First-principles data

When a neutral Ga self-interstitial in Pt2In3Ga (P-4m2) (24-atom supercell) is calculated with PBE, the density of states within about 0.4 eV of the Fermi level is 0.395 states/eV per atom.